* Sc6MgCu5 (space group Cmmm): DFT (r2SCAN) electron occupation of the 3d subshell per scandium atom 2.0, Sc 3d-band center vs. E$_F$ (occupied states) -1.73 eV, electron occupation of the 3d subshell per copper atom 9.7, Cu 3d-band center vs. E$_F$ (occupied states) -3.30 eV
* CsHgBr (space group Fmmm): hybrid DFT (HSE06) calculated band gap 1.14 eV
* cubic perovskite BaBiO$_3$: DFT (r2SCAN) optical reflectivity R at 450 nm 12 %, optical reflectivity R at 550 nm 5 %, optical reflectivity R at 633 nm 0.0 %, optical reflectivity R at 650 nm 2 %
* HfZr$_2$Bi$_3$ (space group Cmcm): r2SCAN+rVV10 absolute value of eQV_zz/h at the zirconium nucleus 11.9 MHz, highest-frequency Zr NQR line 3.48 MHz
* D03 Fe3Ga (space group Fm-3m): DFT (r2SCAN) λ at the reflectance dip 430 nm, reflectance at the dip 46 %
* Ca$_2$InSi$_2$ (space group Cmmm): DFT (r2SCAN) Ca 3d contribution to N(E$_F$) in states per eV per Ca atom 0.30, In 5s contribution to N(E$_F$) in states per eV per In atom 0.099, In 5p contribution to N(E$_F$) in states per eV per In atom 0.39, Si 3p contribution to N(E$_F$) in states per eV per Si atom 0.25
* Sc$_3$N$_2$S (space group P6$_3$/mmc): DFT (r2SCAN) plasma frequency 3.48 eV, root-mean-square Fermi velocity 5.35 ×10⁵ m/s, bulk resistivity × electron mean free path 21.8 ×10⁻¹⁶ Ω m², plasma frequency along the direction where it is lowest 0.71 eV, maximum Drude plasma frequency 4.23 eV, ρλ product along the best axis 14.8 ×10⁻¹⁶ Ω m²
* Lu(NO$_3$)(OH)$_2$ (space group P2$_1$): r2SCAN+rVV10 shifted to the HSE06 gap photon energy at which the direct absorption coefficient reaches 1 μm⁻¹ 5.63 eV, calculated excess of the optical onset over the energy gap 0.02 eV, photon energy at which the direct absorption coefficient reaches 10 μm⁻¹ 6.02 eV, direct optical absorption coefficient α at λ = 589 nm 0.00 per μm, limiting efficiency of a 0.5-micrometre-thick solar cell based on the direct absorption spectrum 0.0 %
* Ti$_4$MoAu$_3$ (space group P4/mmm): DFT (r2SCAN) imaginary part of the interband dielectric function at 3 eV 12, imaginary part of the interband dielectric function at 5 eV 11
* Tl2CaPbBr6 (space group P21/c): r2SCAN+rVV10 average Bader volume of Tl 31.5 Å3, average Bader volume of Ca 13.7 Å3, average Bader volume of Pb 24.7 Å3, average Bader volume of Br 39.0 Å3
* Na$_2$(HPO$_3$F)$_2$·5H$_2$O (space group C2/c): r2SCAN+rVV10 convex hull distance ΔE$_{hull}$ 8 meV/atom, cohesive energy (E$_{coh}$) 4.08 eV atom⁻¹, mass per unit volume 1.94 g/cc
* Ag$_3$Bi$_3$SnSe$_8$ (space group R$\bar{3}$m): r2SCAN+rVV10 D(E$_F$) with spin-orbit interaction 0.015 per eV per atom